Simulation summary

Within r2SCAN, Zr<sub>4</sub>RuRh<sub>3</sub> in No. 38 is found to have a bulk modulus K of 177 GPa.